DFT results

formula  theory  remark  result
Fm-3m Cu(111) on 4H SiC(10-10)  r2SCAN+rVV10  this method failed a lab check: work of separation  work of separation 2.93 J/m^2
cubic V3Sb(100)/cubic Ni3Ge(100)  r2SCAN+rVV10  -  work of separation 4.82 J/m^2; d_min (film–substrate) 2.18 angstrom; V_CPD -1.41 eV
cubic Au(100)/monoclinic Ba2ZnO3(001), lattice match 2  r2SCAN+rVV10  this method failed a lab check: work of separation  work of separation 0.969 J/m^2
Cmcm Ta3N5(110) on I41/amd TiO2(112), fit 3  r2SCAN+rVV10  -  work of separation 1.38 J/m^2; d_min (film–substrate) 1.90 angstrom; dipole potential step across the interface -0.665 eV
tetragonal NbGa3(001)/monoclinic Bi2Ti4O11(100)  r2SCAN+rVV10  this method failed a lab check: work of separation  work of separation 0.562 J/m^2
tetragonal Ta5Si3(110)/orthorhombic Si2CN4(100)  r2SCAN+rVV10  this method failed a lab check: work of separation  work of separation 2.67 J/m^2
cubic BaO(100)/trigonal CuScS2(11-20)  r2SCAN+rVV10  -  work of separation 1.13 J/m^2; d_min (film–substrate) 1.90 angstrom; dipole potential step across the interface -2.65 eV
monoclinic SrNb2O6(011)/monoclinic Ba2Bi2O5(100)  r2SCAN+rVV10  -  work of separation 0.933 J/m^2; d_min (film–substrate) 1.91 angstrom; dipole potential step across the interface -0.344 eV
P-3m1 Sc2C(0001) on Fm-3m Al(111)  r2SCAN+rVV10  -  work of separation 2.45 J/m^2; d_min (film–substrate) 2.86 angstrom; V_CPD 0.245 eV
rhombohedral perovskite-type LaAlO3(11−20) covered by Ag(111)  r2SCAN+rVV10  this method failed a lab check: a work of adhesion's change between two substrates  work of separation 0.770 J/m^2; metal–substrate work of adhesion Wa (not exceeding 2σ_metal) 0.769 J/m^2; equilibrium contact angle 112 deg
cubic SrS(100)/trigonal CaMg2N2(0001)  r2SCAN+rVV10  -  work of separation 0.536 J/m^2; d_min (film–substrate) 2.67 angstrom; dipole potential step across the interface -0.194 eV
I4/mmm In(101) on P63/mmc Cr2AlC(10-10), fit 3  r2SCAN+rVV10  -  work of separation 1.69 J/m^2; d_min (film–substrate) 2.32 angstrom; V_CPD -0.492 eV